crystal; symmetry; method; remark; longitudinal speed of sound in a polycrystal [km/s]; transverse speed of sound in a polycrystal [km/s]; elastic Debye temperature [K]; experiment
L12 PdPt3; -; PBE; -; 4.081; 1.786; 240.8; -
zinc-blende AsIn; F-43m; RPBE; doubtful: the k-mesh, or the interpolation on it, may be too coarse; 3.701; 1.934; 204.7; longitudinal speed of sound = 4.35 km/s, transverse speed of sound = 2.35 km/s, Debye temperature = 247 K (zinc blende)
ordered K2Se2.5S0.5; Cm; PBEsol; -; 3.086; 1.774; 190.8; -
ordered In0.75Ga0.25Sb0.5P0.5; Cmm2; PET-MAD-S 1.6 (machine-learned potential); -; 4.133; 2.252; 244.6; -
ZB AsGa; -; PET-MAD-S 1.6 (machine-learned potential); -; 4.717; 2.783; 323.6; longitudinal speed of sound = 5.2 km/s (293 K), transverse speed of sound = 3.35 km/s (single crystal, 300 K, piezoelectrically active shear mode), Debye temperature = 344 K (cubic)
rock-salt PbTe; Fm-3m; PBE; -; 2.998; 1.752; 176.1; longitudinal speed of sound = 2900 m/s (NaCl type), transverse speed of sound = 1610 m/s (rock-salt, ultrasonic), Debye temperature = 130 K (rock salt, 300 K)
cubic BaO3Sn; Pm-3m; PBEsol; -; 6.244; 3.676; 501.9; longitudinal speed of sound = 6373 m/s (ceramic, 95% dense, ultrasonic pulse-echo), transverse speed of sound = 3814 m/s (ceramic, 95% dense, ultrasonic pulse-echo), Debye temperature = 497 K (cubic, single crystal, calorimetric, undoped, flux-grown, specific heat)
CdO; Fm-3m; r²SCAN; -; 5.188; 2.552; 362.5; Debye temperature = 255 K (NaCl structure, diffraction, divalent-ion scattering factors, X-ray Debye-Waller factors)
AlAs4Ga3In2Sb2; Cm; MACE-MPA-0+D3(BJ) (machine-learned potential); -; 4.237; 2.239; 249.7; -
ordered Ga0.5Al0.5Sb0.75As0.25; Pm; PBE; -; 4.444; 2.580; 279.7; -
rock-salt SeSn; -; PET-MAD-S 1.6 (machine-learned potential); -; 3.769; 2.082; 229.1; "SeSn (Pnma): transverse speed of sound = 1250 m/s, or 1.25 km/s (ultrasonic pulse echo); SeSn (orthorhombic, Pnma): Debye temperature = 210 K (80 K); SeSn (α, Pnma): longitudinal speed of sound = 2717 m/s"
CGe4Si14Sn; P1; MACE-MPA-0 (machine-learned potential); -; 6.042; 3.415; 413.4; -